Computed values

We ran DFT-r2SCAN on Cu1 Ni4 Pd5 (space group P4/mmm) and found that its formation energy is 0.0 eV/atom.

When Ge3MoO6 (space group R-3) is calculated with r²SCAN+U, the formation energy is -1.7 eV/atom.

We ran r²SCAN+rVV10 on Bi2 Cu2 O5 (space group C2/c) and found that its formation energy is -1.1 eV/atom.

We ran DFT-r2SCAN on Al2 Co1 Si1 (space group P-3c1) and found that its formation energy is -0.3 eV/atom.

When La3 N4 Zr1 (space group I4$_1$/acd) is calculated with DFT-r2SCAN, the formation energy is -1.6 eV/atom.

When Ca2 Ta1 Te4 (space group P2/m) is calculated with DFT-r2SCAN, the formation energy is -1.2 eV/atom.

When Bi1 Ga1 Hg4 S4 (space group F-43m) is calculated with r²SCAN+rVV10, the formation energy is -0.1 eV/atom.

We ran DFT-r2SCAN on Hf1 N3 Ta1 (space group Cmcm) and found that its formation energy is -1.5 eV/atom.

When ZnBeSe2 (space group I-42d) is calculated with DFT-r2SCAN, the formation energy is -0.9 eV/atom.

In the lab, Cl1 K1 O3 (monoclinic, P21/m) shows a formation enthalpy of -93.5 kcal/mol (298 K). When Cl1 K1 O3 (space group I-43m) is calculated with DFT-r2SCAN, the formation energy is -0.8 eV/atom.

When BaSc2Sn3 (space group Pmma) is calculated with DFT-r2SCAN, the formation energy is -0.5 eV/atom.

When Ag4 Ca1 O3 (space group P-3m1) is calculated with DFT-r2SCAN, the formation energy is -0.8 eV/atom.

When Ir1 Sb1 Zn2 (space group Pmn2$_1$) is calculated with r²SCAN+rVV10, the formation energy is -0.3 eV/atom.

We ran DFT-PBEsol on Cs1 Rb1 Te1 (space group P-62m) and found that its formation energy is -1.0 eV/atom.

When Be1 Hg3 Se4 (space group I-42m) is calculated with r²SCAN+rVV10, the formation energy is -0.4 eV/atom.

We ran DFT-r2SCAN on Ge1 O2 Sr1 (space group P2$_1$) and found that its formation energy is -2.3 eV/atom.

When Hf1 Se3 Ti1 (space group Pnma) (NM calculation) is calculated with r²SCAN+rVV10, the formation energy is -1.4 eV/atom.

We ran r²SCAN+rVV10 on AgCu2AsO4 (space group P-1) and found that its formation energy is -0.8 eV/atom.

When Cd1 Ru3 W3 (space group P-6m2) is calculated with DFT-r2SCAN, the formation energy is 0.3 eV/atom.

We ran HSE06+D3 on Tl6Se2S (space group R-3) and found that its formation energy is -0.3 eV/atom.

We ran r²SCAN+U+rVV10 on Al1 Bi1 Ni2 O6 (space group Pca2$_1$) and found that its formation energy is -1.6 eV/atom.

When Ge2MoO7 (space group P21) is calculated with r²SCAN+rVV10, the formation energy is -1.9 eV/atom.

We ran DFT-r2SCAN on CaZnSn2 (space group Cmc21) and found that its formation energy is -0.3 eV/atom.

When C1 Mn3 Ta1 (space group Pm-3m) is calculated with DFT-r2SCAN, the formation energy is 0.0 eV/atom.

When Mn2WAl (space group Fm-3m) is calculated with r²SCAN+rVV10, the formation energy is -0.1 eV/atom.

When As1 Cd1 Ga1 O1 (space group P1) (NM calculation) is calculated with r²SCAN+rVV10, the formation energy is -0.9 eV/atom.

When Bi1 C2 Cu1 O6 (space group P-1) is calculated with r²SCAN+rVV10, the formation energy is -1.2 eV/atom.

In experiments on V2O5 (Pmmn), the formation enthalpy is -373 kcal/mol (298 K). When V2O5 (space group C2/m) is calculated with r²SCAN+U+rVV10, the formation energy is -2.2 eV/atom.

We ran r²SCAN+U+rVV10 on As1 Fe1 O6 Y1 (space group P-1) and found that its formation energy is -2.2 eV/atom.

When Ca1 Hf1 Se6 Y2 (space group C2/m) is calculated with DFT-r2SCAN, the formation energy is -2.0 eV/atom.

We ran r²SCAN+rVV10 on Cl1 Cu1 Hg1 P1 (space group P-1) and found that its formation energy is -0.4 eV/atom.

We ran r²SCAN+U on Ni6 O11 V2 (space group P-3) and found that its formation energy is -1.5 eV/atom.